Relaxed structures from a DFT study of AlCl3 adsorbed on Al/Sc-terminated Al3Sc(111) precovered with 7.7 Br per nm²

They can include metastable forms and reference structures, such as a clean host or a free molecule. Learned potentials proposed many of the starting structures, and made any amorphous part.

A slab (Al49Br9Cl3Sc16), relaxed in rev-vdW-DF2 with the first 32 atoms held:
77
Lattice="11.5808 0 0 -5.7904 10.0292 0 0 0 25" pbc="T T F"
Sc 0 0 6
Al 2.895 0 6
Sc 5.79 0 6
Al 8.686 0 6
Al -1.448 2.507 6
Al 1.448 2.507 6
Al 4.343 2.507 6
Al 7.238 2.507 6
Sc -2.895 5.015 6
Al 0 5.015 6
Sc 2.895 5.015 6
Al 5.79 5.015 6
Al -4.343 7.522 6
Al -1.448 7.522 6
Al 1.448 7.522 6
Al 4.343 7.522 6
Al 1.448 0.836 8.364
Al 4.343 0.836 8.364
Al 7.238 0.836 8.364
Al 10.133 0.836 8.364
Sc 0 3.343 8.364
Al 2.895 3.343 8.364
Sc 5.79 3.343 8.364
Al 8.686 3.343 8.364
Al -1.448 5.85 8.364
Al 1.448 5.85 8.364
Al 4.343 5.85 8.364
Al 7.238 5.85 8.364
Sc -2.895 8.358 8.364
Al 0 8.358 8.364
Sc 2.895 8.358 8.364
Al 5.79 8.358 8.364
Al 5.775 1.643 10.678
Al 1.469 4.181 10.685
Al 7.236 4.207 10.749
Al -2.882 6.667 10.74
Sc 0.01 6.663 10.742
Al 2.899 6.65 10.722
Al -4.366 9.22 10.678
Al 1.424 9.203 10.736
Al 0.002 1.664 10.758
Sc 8.654 1.67 10.75
Al -1.468 4.17 10.757
Al 4.331 4.179 10.763
Sc 5.795 6.714 10.752
Al -1.449 9.206 10.754
Al 4.348 9.196 10.753
Sc 2.887 1.677 10.867
Al 7.117 2.547 12.988
Al 10.133 2.505 13.031
Al 0.028 4.92 13.028
Al -1.458 7.546 13.018
Al 1.488 7.55 13.005
Al -4.269 7.604 12.992
Al 1.344 2.579 13.145
Al 4.428 2.557 13.145
Al 5.76 5.032 13.06
Al 4.286 7.533 13.07
Al -2.917 9.939 13.146
Al 2.879 9.992 13.058
Sc 5.781 0.002 13.19
Sc 11.572 0.002 13.192
Sc 2.884 5.013 13.214
Sc 8.672 5.021 13.207
Br -1.284 6.192 15.118
Br 8.94 3.058 15.156
Br 6.873 5.78 15.183
Br 7.467 0.03 15.271
Br 0.812 1.533 15.311
Br 3.849 3.507 15.339
Br 4.965 8.567 15.276
Br -1.76 9.87 15.329
Br 2.131 6.489 15.427
Cl 0.318 4.19 17.738
Al 1.448 5.97 17.883
Cl 0.357 7.739 18.255
Cl 3.401 5.806 18.657

A slab (Al49Br9Cl3Sc16), relaxed in rev-vdW-DF2 with the first 32 atoms held:
77
Lattice="11.5808 0 0 -5.7904 10.0292 0 0 0 25" pbc="T T F"
Sc 0 0 6
Al 2.895 0 6
Sc 5.79 0 6
Al 8.686 0 6
Al -1.448 2.507 6
Al 1.448 2.507 6
Al 4.343 2.507 6
Al 7.238 2.507 6
Sc -2.895 5.015 6
Al 0 5.015 6
Sc 2.895 5.015 6
Al 5.79 5.015 6
Al -4.343 7.522 6
Al -1.448 7.522 6
Al 1.448 7.522 6
Al 4.343 7.522 6
Al 1.448 0.836 8.364
Al 4.343 0.836 8.364
Al 7.238 0.836 8.364
Al 10.133 0.836 8.364
Sc 0 3.343 8.364
Al 2.895 3.343 8.364
Sc 5.79 3.343 8.364
Al 8.686 3.343 8.364
Al -1.448 5.85 8.364
Al 1.448 5.85 8.364
Al 4.343 5.85 8.364
Al 7.238 5.85 8.364
Sc -2.895 8.358 8.364
Al 0 8.358 8.364
Sc 2.895 8.358 8.364
Al 5.79 8.358 8.364
Al 0.003 1.638 10.736
Al 5.813 1.631 10.716
Sc 2.892 1.671 10.746
Sc 8.675 1.692 10.712
Al -1.49 4.178 10.745
Al 1.465 4.217 10.716
Al 4.31 4.197 10.732
Al 7.249 4.24 10.741
Al -2.87 6.654 10.74
Al 2.907 6.695 10.735
Al -4.378 9.197 10.711
Al -1.415 9.223 10.741
Al 4.331 9.208 10.731
Sc 0.003 6.691 10.774
Sc 5.782 6.711 10.778
Al 1.453 9.202 10.751
Al 1.365 2.503 12.963
Al 7.152 2.545 12.954
Al 10.127 2.481 13.036
Al 4.389 2.552 12.975
Al 0.008 4.926 12.995
Al -1.496 7.537 13.007
Al -4.283 7.588 13.003
Al -2.856 9.962 12.998
Al 2.98 10.014 12.993
Al 5.774 5.019 13.057
Al 4.234 7.509 13.116
Al 1.492 7.562 13.065
Sc 2.884 5.015 13.18
Sc 5.786 10.004 13.207
Sc 8.676 5.012 13.295
Sc 0.047 10.02 13.257
Br 3.951 0.024 15.23
Br 6.972 1.513 15.155
Br 0.933 1.574 15.175
Br 3.857 3.427 15.174
Br 1.078 5.116 15.181
Br -1.893 6.704 15.249
Br -1.901 3.324 15.254
Br 6.741 5.021 15.273
Cl 1.137 8.295 15.329
Br 6.503 8.305 15.251
Al 3.497 8.004 15.655
Cl 3.854 9.908 16.583
Cl 3.676 6.464 17.114

A slab (Al49Br9Cl3Sc16), relaxed in rev-vdW-DF2 with the first 32 atoms held:
77
Lattice="11.5808 0 0 -5.7904 10.0292 0 0 0 25" pbc="T T F"
Sc 0 0 6
Al 2.895 0 6
Sc 5.79 0 6
Al 8.686 0 6
Al -1.448 2.507 6
Al 1.448 2.507 6
Al 4.343 2.507 6
Al 7.238 2.507 6
Sc -2.895 5.015 6
Al 0 5.015 6
Sc 2.895 5.015 6
Al 5.79 5.015 6
Al -4.343 7.522 6
Al -1.448 7.522 6
Al 1.448 7.522 6
Al 4.343 7.522 6
Al 1.448 0.836 8.364
Al 4.343 0.836 8.364
Al 7.238 0.836 8.364
Al 10.133 0.836 8.364
Sc 0 3.343 8.364
Al 2.895 3.343 8.364
Sc 5.79 3.343 8.364
Al 8.686 3.343 8.364
Al -1.448 5.85 8.364
Al 1.448 5.85 8.364
Al 4.343 5.85 8.364
Al 7.238 5.85 8.364
Sc -2.895 8.358 8.364
Al 0 8.358 8.364
Sc 2.895 8.358 8.364
Al 5.79 8.358 8.364
Al 0.019 1.654 10.747
Al 5.786 1.654 10.745
Al -1.46 4.204 10.68
Al 4.321 4.195 10.738
Al 7.257 4.192 10.743
Al 2.885 6.668 10.677
Sc 5.763 6.684 10.748
Al -4.376 9.184 10.744
Al -1.428 9.196 10.683
Sc 2.905 1.656 10.756
Sc 8.697 1.704 10.751
Al 1.448 4.186 10.76
Al -2.887 6.684 10.759
Al 1.434 9.199 10.756
Al 4.348 9.227 10.758
Sc 0.003 6.692 10.857
Al -2.867 9.894 12.946
Al 8.665 0.015 13.039
Al 7.196 2.533 13.05
Al -1.355 2.592 12.988
Al 7.241 7.513 13.043
Al 4.232 7.565 12.974
Al 1.455 2.534 13.061
Al 4.364 2.54 13.076
Al -0.013 4.931 13.132
Al 5.785 4.98 13.054
Al -1.53 7.571 13.136
Al 1.546 7.587 13.144
Sc 5.775 0.003 13.194
Sc -2.892 5.014 13.193
Sc 2.896 5.031 13.175
Sc 0.016 0.017 13.273
Br 9.685 0.639 15.193
Br 6.16 8.102 15.192
Br 4.877 1.466 15.276
Br 7.862 3.508 15.259
Br 1.168 5.029 15.291
Br 4.601 5.083 15.269
Br -2.099 6.558 15.324
Br 0.905 8.574 15.327
Br 1.473 1.369 15.359
Cl -0.917 3.22 17.673
Al 0.828 2.046 17.847
Cl 2.625 3.057 18.284
Cl 0.574 0.077 18.548

A slab (Al49Br9Cl3Sc16), relaxed in rev-vdW-DF2 with the first 32 atoms held:
77
Lattice="11.5808 0 0 -5.7904 10.0292 0 0 0 25" pbc="T T F"
Sc 0 0 6
Al 2.895 0 6
Sc 5.79 0 6
Al 8.686 0 6
Al -1.448 2.507 6
Al 1.448 2.507 6
Al 4.343 2.507 6
Al 7.238 2.507 6
Sc -2.895 5.015 6
Al 0 5.015 6
Sc 2.895 5.015 6
Al 5.79 5.015 6
Al -4.343 7.522 6
Al -1.448 7.522 6
Al 1.448 7.522 6
Al 4.343 7.522 6
Al 1.448 0.836 8.364
Al 4.343 0.836 8.364
Al 7.238 0.836 8.364
Al 10.133 0.836 8.364
Sc 0 3.343 8.364
Al 2.895 3.343 8.364
Sc 5.79 3.343 8.364
Al 8.686 3.343 8.364
Al -1.448 5.85 8.364
Al 1.448 5.85 8.364
Al 4.343 5.85 8.364
Al 7.238 5.85 8.364
Sc -2.895 8.358 8.364
Al 0 8.358 8.364
Sc 2.895 8.358 8.364
Al 5.79 8.358 8.364
Al 0.003 1.638 10.736
Al 5.814 1.631 10.717
Sc 2.892 1.671 10.747
Sc 8.675 1.693 10.712
Al -1.49 4.179 10.745
Al 1.464 4.217 10.715
Al 4.311 4.197 10.733
Al 7.249 4.241 10.742
Al -2.87 6.654 10.74
Al 2.907 6.694 10.733
Al -4.378 9.198 10.712
Al -1.415 9.223 10.742
Al 4.33 9.207 10.731
Sc 0.003 6.691 10.774
Sc 5.782 6.712 10.778
Al 1.454 9.202 10.751
Al 1.366 2.503 12.963
Al 7.153 2.546 12.955
Al 10.127 2.482 13.038
Al 4.39 2.552 12.976
Al 0.007 4.926 12.994
Al -1.497 7.537 13.009
Al -4.284 7.588 13.005
Al -2.855 9.962 12.999
Al 2.982 10.013 12.992
Al 5.773 5.02 13.058
Al 4.234 7.508 13.115
Al 1.493 7.561 13.065
Sc 2.883 5.014 13.18
Sc 5.786 10.004 13.203
Sc 8.675 5.013 13.296
Sc 0.049 10.019 13.259
Br 3.95 0.027 15.231
Br 6.971 1.516 15.158
Br 0.928 1.575 15.173
Br 3.855 3.426 15.174
Br 1.077 5.119 15.18
Br -1.902 3.326 15.255
Br 6.738 5.024 15.274
Br -1.897 6.707 15.251
Cl 1.138 8.298 15.326
Br 6.498 8.308 15.253
Al 3.502 8.018 15.653
Cl 3.853 9.916 16.594
Cl 3.674 6.47 17.105

A slab (Al49Br9Cl3Sc16), relaxed in rev-vdW-DF2 with the first 32 atoms held:
77
Lattice="11.5808 0 0 -5.7904 10.0292 0 0 0 25" pbc="T T F"
Sc 0 0 6
Al 2.895 0 6
Sc 5.79 0 6
Al 8.686 0 6
Al -1.448 2.507 6
Al 1.448 2.507 6
Al 4.343 2.507 6
Al 7.238 2.507 6
Sc -2.895 5.015 6
Al 0 5.015 6
Sc 2.895 5.015 6
Al 5.79 5.015 6
Al -4.343 7.522 6
Al -1.448 7.522 6
Al 1.448 7.522 6
Al 4.343 7.522 6
Al 1.448 0.836 8.364
Al 4.343 0.836 8.364
Al 7.238 0.836 8.364
Al 10.133 0.836 8.364
Sc 0 3.343 8.364
Al 2.895 3.343 8.364
Sc 5.79 3.343 8.364
Al 8.686 3.343 8.364
Al -1.448 5.85 8.364
Al 1.448 5.85 8.364
Al 4.343 5.85 8.364
Al 7.238 5.85 8.364
Sc -2.895 8.358 8.364
Al 0 8.358 8.364
Sc 2.895 8.358 8.364
Al 5.79 8.358 8.364
Al 5.789 1.649 10.746
Al 0.019 1.654 10.744
Sc 8.696 1.702 10.749
Al -1.462 4.206 10.677
Al 4.321 4.192 10.737
Al 7.25 4.188 10.743
Al -2.894 6.672 10.735
Al 2.881 6.661 10.674
Sc 5.761 6.684 10.749
Al -1.427 9.19 10.686
Al 4.347 9.223 10.748
Sc 2.911 1.652 10.755
Al 1.449 4.189 10.754
Al -4.358 9.181 10.759
Al 1.438 9.195 10.755
Sc -0.001 6.69 10.871
Al 8.661 0.011 13.044
Al 1.444 2.529 13.032
Al 7.203 2.53 13.05
Al -1.368 2.593 12.991
Al -4.333 7.51 13.036
Al 4.228 7.561 12.99
Al -2.875 9.933 13.022
Al 4.376 2.531 13.059
Al 5.778 4.983 13.053
Al -1.563 7.598 13.115
Sc 11.571 0.008 13.205
Al -0.023 4.925 13.153
Sc 2.883 5.024 13.182
Sc 8.681 5.017 13.189
Al 1.543 7.575 13.159
Sc -0.008 10.021 13.19
Br 1.584 1.187 15.142
Br 6.039 8.081 15.146
Br 9.76 0.772 15.17
Br 4.942 1.478 15.271
Br 7.84 3.549 15.262
Br 1.15 4.88 15.333
Br 4.578 5.057 15.266
Br 0.95 8.557 15.346
Br -2.021 6.511 15.431
Cl -2.679 9.215 17.793
Al -2.624 7.11 17.932
Cl 7.115 6.102 18.125
Cl -0.921 6.238 18.805
